Computed values

Calculations on Sn2Zn2Ca [P21/m, no. 11] with DFT-r2SCAN yield an abs. cross section per particle volume (small sphere in water, 400–700 nm) of 9.4 μm²/μm³ and an abs. cross section per particle volume (small sphere in water, 700–1350 nm) of 4.9 μm²/μm³.
With DFT-r2SCAN, we obtain for CaNi2Sn [P63/mmc] an abs. cross section per particle volume (small sphere in water, 400–700 nm) of 28 μm²/μm³ and an abs. cross section per particle volume (small sphere in water, 700–1350 nm) of 8.1 μm²/μm³.
With DFT-r2SCAN, we obtain for AlNb2Sc [P4/mmm, no. 123] an abs. cross section per particle volume (small sphere in water, 400–700 nm) of 13 μm²/μm³ and an abs. cross section per particle volume (small sphere in water, 700–1350 nm) of 4.3 μm²/μm³.
Calculations on Au2PtMg [I-4m2, no. 119] with DFT-r2SCAN yield an abs. cross section per particle volume (small sphere in water, 400–700 nm) of 20 μm²/μm³ and an abs. cross section per particle volume (small sphere in water, 700–1350 nm) of 4.5 μm²/μm³.
With DFT-r2SCAN, we obtain for AgSr8 [I4/mmm, no. 139] an abs. cross section per particle volume (small sphere in water, 400–700 nm) of 68 μm²/μm³ and an abs. cross section per particle volume (small sphere in water, 700–1350 nm) of 6.0 μm²/μm³.
With DFT-r2SCAN, we obtain for RhLa2N3 [Immm, no. 71] an abs. cross section per particle volume (small sphere in water, 400–700 nm) of 16 μm²/μm³ and an abs. cross section per particle volume (small sphere in water, 700–1350 nm) of 7.3 μm²/μm³.
Calculations on AgRhZr4 [Cmmm, no. 65] with DFT-r2SCAN yield an abs. cross section per particle volume (small sphere in water, 400–700 nm) of 14 μm²/μm³ and an abs. cross section per particle volume (small sphere in water, 700–1350 nm) of 3.8 μm²/μm³.
Calculations on MnZr3Sc3As2 [P-62m, no. 189] with DFT-r2SCAN yield an abs. cross section per particle volume (small sphere in water, 400–700 nm) of 16 μm²/μm³ and an abs. cross section per particle volume (small sphere in water, 700–1350 nm) of 5.2 μm²/μm³.
With DFT-r2SCAN, we obtain for PdMg4La [Pmma, no. 51] an abs. cross section per particle volume (small sphere in water, 400–700 nm) of 23 μm²/μm³ and an abs. cross section per particle volume (small sphere in water, 700–1350 nm) of 4.6 μm²/μm³.
With DFT-r2SCAN, we obtain for SnGaCu2La [P4/nmm, no. 129] an abs. cross section per particle volume (small sphere in water, 400–700 nm) of 19 μm²/μm³ and an abs. cross section per particle volume (small sphere in water, 700–1350 nm) of 7.5 μm²/μm³.
Calculations on Ir5Zr [Cmmm, no. 65] with DFT-r2SCAN yield an abs. cross section per particle volume (small sphere in water, 400–700 nm) of 9.7 μm²/μm³ and an abs. cross section per particle volume (small sphere in water, 700–1350 nm) of 3.2 μm²/μm³.
Calculations on GaInPt2Ba [P4/nmm, no. 129] with DFT-r2SCAN yield an abs. cross section per particle volume (small sphere in water, 400–700 nm) of 26 μm²/μm³ and an abs. cross section per particle volume (small sphere in water, 700–1350 nm) of 5.7 μm²/μm³.